Calculated properties

According to CHGNet 0.3.0 (machine-learned potential), MgVO3 in Pm-3m, #221 has a lowest zone-centre optic mode frequency (negative when imaginary) of -303.8 1/cm.
According to PBEsol, CuAu-ordered In0.5Ga0.5Sb ([110] axis strained uniaxially by +2%) has a lowest zone-centre optic mode frequency (negative when imaginary) of 41.85 1/cm.
At the non-SCC DFTB (tight binding) level, coesite (SiO2) in C2/c, #15 ((001) in-plane biaxial strain of -4.5%, no out-of-plane cell relaxation) shows a lowest zone-centre optic mode frequency (negative when imaginary) of 86.31 1/cm.
At the SevenNet-0+D3(BJ) (machine-learned potential) level, In6AlPAs6 in Cm, #8 shows a lowest zone-centre optic mode frequency (negative when imaginary) of 39.03 1/cm.
At the PBEsol level, ZrSiC2 in P3m1, #156 (using the TiSiC2 cell parameters) shows a lowest zone-centre optic mode frequency (negative when imaginary) of -81.56 1/cm.
According to LDA, Cd2Hg2ZnTe5 in Imm2, #44 has a lowest zone-centre optic mode frequency (negative when imaginary) of 17.42 1/cm.
According to BLYP, LaAuAl3 in I4mm, #107 has a lowest zone-centre optic mode frequency (negative when imaginary) of 68.89 1/cm.
According to LDA, an atomically thin sheet of ordered W0.5Mo0.5S2 (+3% in-plane uniaxial strain perpendicular to the shortest lattice vector) has a lowest zone-centre optic mode frequency (negative when imaginary) of 138.9 1/cm.